{"compound": "In2AlGa5P6Bi2", "space_group": "Pm", "method": "PET-MAD-S 1.6 (machine-learned potential)", "remark": "without LO-TO splitting", "highest phonon wavenumber at q = 0 (without LO–TO splitting) [cm-1]": 434}
{"compound": "Ni2Pd3Fe3", "space_group": "Pmmm", "method": "EAM (force field)", "remark": "without LO-TO splitting", "highest phonon wavenumber at q = 0 (without LO–TO splitting) [cm-1]": 254}